{"compound": "dried amorphous SiO2, with strained, exposed Si and 1.4 free OH per nm²", "system": "reaction Mo(PhEt)2 → Mo(PhEt)* + PhEt (with further changes of bonds; Mo(PhEt)2 = bis(ethylbenzene)molybdenum), 1.45 nm² cell", "method": "HSE06-D3(BJ)//r2SCAN+rVV10", "remark": "r2SCAN+rVV10 missed its lab check on barriers; a lower path may exist; a spin crossing wasn't calculated; one patch of a glass that a learned potential made; other bonds change too; the path was followed in a higher electronic state; the saddle may be that of another motion; the slab has a lower form", "activation energy from the adsorbed state [eV]": 1.31, "E_TS relative to the separated reactants [eV]": 0.18}
{"compound": "TiN(100) (clean surface)", "system": "reaction [C4H10O3P]* + Mo(CO)6 → [C4H10O3P]Mo(CO)5* + CO at a full inhibitor layer of butylphosphonic acid (bound by BuPO3H2 → PC4H10O3* + ½ H2; 5.6 per nm²), less one molecule per cell,, simulation cell cross-section 1.78 nm²", "method": "optB88-vdW//r2SCAN+rVV10", "remark": "not checked against measurements; from a constrained structure, not a true saddle; its electronic state is in doubt", "activation energy from the adsorbed state [eV]": 3.93}
{"compound": "bare cubic TaN(100), distorted", "system": "reaction BuSH → SH* + C4H9* (BuSH = butanethiol), 1.54 nm² cell", "method": "rev-vdW-DF2//r2SCAN+rVV10", "remark": "r2SCAN+rVV10 missed its lab check on barriers; a structure isn't fully relaxed; its electronic state is in doubt; the ideal slab's distortion is peculiar to this cell", "activation energy from the adsorbed state [eV]": 0.83, "E_TS relative to the separated reactants [eV]": -0.39}
{"compound": "clean Cu(111)", "system": "reaction C3H7O* → C3H7* + O* at a full inhibitor layer of isopropanol (bound by iPrOH → C3H7O* + ½ H2; 3.4 per nm²), simulation cell cross-section 1.48 nm²", "method": "optB88-vdW//r2SCAN+rVV10", "remark": "r2SCAN+rVV10 missed its lab check on layers' densities and losses", "activation energy [eV]": 1.80}
{"compound": "disordered RuO₂ layer on Ru(0001), with 3.8 OH per nm² (a model of ruthenium's native oxide)", "system": "reaction Mo(NtBu)2(NMe2)2 → Mo(NtBu)2(NMe2)* + NMe2* (Mo(NtBu)2(NMe2)2 = bis(tert-butylimido)bis(dimethylamido)molybdenum), simulation cell cross-section 1.57 nm²", "method": "r2SCAN+rVV10", "remark": "this method missed its lab check on barriers; includes a change of the surface's moments; one patch of a glass that a learned potential made", "activation energy from the adsorbed state [eV]": 1.79}
{"compound": "Ru(0001) surface with a full monolayer of hydrogen adsorbed at fcc sites", "system": "reaction Hf(NMe2)4 → C8H23HfN4* + H* (by C-H scission; Hf(NMe2)4 = tetrakis(dimethylamido)hafnium), simulation cell cross-section 1.01 nm²", "method": "RPBE//r2SCAN+rVV10", "remark": "r2SCAN+rVV10 missed its lab check on barriers; from a constrained structure, not a true saddle", "activation energy from the adsorbed state [eV]": 0.49, "E_TS relative to the separated reactants [eV]": 1.80}
{"compound": "amorphous Si3N4 with 4.3 NH2 and 4.3 NH per nm²", "system": "reaction N-H* + HfCp(NMe2)3 → N-Hf(C5H5)(NMe2)2* + HNMe2 (HfCp(NMe2)3 = (cyclopentadienyl)tris(dimethylamido)hafnium), 1.16 nm² cell", "method": "optB88-vdW//r2SCAN+rVV10", "remark": "r2SCAN+rVV10 missed its lab check on barriers; a lower, reacted state exists; its edge-sharing tetrahedra may be unusually reactive; one patch of a glass that a learned potential made; the slab has a lower form", "activation energy from the adsorbed state [eV]": 0.67}
{"compound": "Si(100)-(2×1), with one H on each dimer atom, carrying the product of Si-H* + Mo(NMe2)4 → Si-Mo(NMe2)3* + HNMe2", "system": "reaction Mo(NMe2)3* + H2 → MoH(NMe2)2* + HNMe2, 1.18 nm² cell", "method": "r2SCAN+rVV10", "remark": "not checked against measurements; a lower path may exist; the precursor's own reaction is doubtful", "activation energy from the adsorbed state [eV]": 1.13, "E_TS relative to the separated reactants [eV]": 0.84}